DFT results

Crystal & Symmetry & Case & Functional & Remark & E$_{vac}$ − E$_{VBM}$ [eV] \\
\hline
HfSnPtSe6 & R3 & sheet, 2 layers & r2SCAN+D3(BJ) & - & 6.03 \\
Rb4IrO4 & I4/m & (100) surface, 16.3 Å film & HSE06 & not the ground state & 2.09 \\
ordered Ba$_{0.25}$Sr$_{0.75}$S & P4/mmm & (110) facet, film thickness 12.2 Å & HSE06 & - & 4.93 \\
Au1 Ca1 P1 & P6$_{3}$/mmc & (11$\bar{2}$0) facet, film thickness 8.5 Å & mBEEF & - & 4.38 \\
ordered Hf$_{0.5}$Zr$_{0.5}$SSe & P2$_{1}$/m & ultrathin sheet, layer number N = 1 & HSE06+D3 & - & 6.47 \\
calcium nitride hydride & Fd$\bar{3}$m & (110) facet, film thickness 8.8 Å & r2SCAN+D3(BJ) & - & 2.28 \\
PbS2 & Pa-3 & (001) surface, 10.3 Å film & HSE12 & - & 4.62 \\
Al1 O6 Ta2 & P4$_{2}$/mnm & (100) facet, film thickness 9.3 Å & LDA & - & 5.19 \\
InSbSe3 & - & neutral Sb-on-In antisite in a sheet, 35-atom cell & HISS & doubtful & 5.97 \\
Ca2 Ra1 Sb2 & P$\bar{3}$m1 & (11$\bar{2}$0) facet, film thickness 10.3 Å & HSE06 & - & 4.08 \\
NpO2 & Fm-3m & (110) surface, 5.6 Å film & HISS & - & 5.14 \\
hafnium triselenide & - & ultrathin sheet & PBEsol & - & 5.18 \\
Cu1 Sc1 Se1 Sr1 Te2 & Cmcm & (110) facet, film thickness 7.9 Å & r²SCAN & - & 4.87 \\
Bi1 Ca1 Cl1 S2 & C2/m & (100) facet, film thickness 6.6 Å & BEEF-vdW & - & 5.56 \\
Cu1 O3 Y1 & Pnma & (100) facet, film thickness 6.2 Å & PBEsol & - & 5.96 \\
Bi2 O6 Zn1 & P$\bar{3}$1m & (11$\bar{2}$0) facet, film thickness 10.9 Å & r2SCAN+D3(BJ) & - & 8.06 \\
Br4 Ca1 Tl2 & C2/m & (100) facet, film thickness 6.1 Å & PBEsol & - & 6.25 \\
ordered GeS$_{0.5}$Te$_{0.5}$ & P2$_{1}$/m & (100) facet, film thickness 11.5 Å & LAK & - & 4.54 \\
chalcopyrite-ordered In$_{0.5}$Ga$_{0.5}$As & - & (110) facet, film thickness 10.4 Å & HSE06 & - & 5.30 \\
potassium dichloroiodate & C2/c & (001) facet, film thickness 4.3 Å & LDA & - & 6.34 \\
RbLiSe & P4/nmm & (100) surface, 16.0 Å film & vdW-DF-C09 & - & 3.78 \\
Ca3HfZr2N6 & C2/m & (100) surface, 21.1 Å film & HSEsol & - & 3.86 \\
barium zinc oxysulfide & Pca2$_{1}$ & (110) facet, film thickness 10.2 Å & r²SCAN & - & 4.30 \\
ordered RbCl$_{0.2}$I$_{0.8}$ & Immm & (001) facet, film thickness 12.7 Å & r²SCAN & - & 5.14 \\
lithium oxide & Pnma & (001) facet, film thickness 8.7 Å & rev-vdW-DF2 & - & 4.05 \\
TiS2I2 & P-1 & sheet, 2 layers & HSE06+D3 & - & 6.40 \\
Ge1 La2 S5 & Pbam & (100) facet, film thickness 3.9 Å & HSE12 & - & 6.67 \\
BaCaCdSb2 & Cmc21 & (100) surface, 4.7 Å film & PBEsol & - & 4.03 \\
Ag1 Ga1 S4 Zn2 & I$\bar{4}$2m & (100) facet, film thickness 8.2 Å & HSE06 & - & 6.76 \\
Ga3P2As & Cc & (010) surface, 17.5 Å film & LDA & - & 5.33 \\
yttrium disulfide & C2/m & (010) facet, film thickness 6.4 Å & HSE06 & - & 5.20 \\
As2 Cu1 Lu1 Zn1 & P3m1 & (11$\bar{2}$0) facet, film thickness 6.0 Å & r²SCAN & - & 4.37 \\